Calculated properties

* low-density a-InGaZnO₄ (ρ = 5.53 g/cm³), O atom (neighbours Ga at 1.82 Å (which has 4 O), Zn at 1.95 Å (4 O), Ga at 1.96 Å (3 O); 3.04 Å from the defect) at an O vacancy (charge 0; the missing O was bonded to 1 In and 2 Ga; nearest metals Ga at 1.5 Å, In at 1.7 Å, Ga at 2.5 Å, Zn at 3.3 Å and In at 3.4 Å): LAK with a full core hole on r²SCAN geometries (remark: such values missed their lab check; a learned potential made the glass) change in oxygen K-edge X-ray absorption onset energy from that of the same atom without the defect -0.86 eV, O K-edge XAS spectral centroid relative to that of the same atom in the absence of the defect 0.36 eV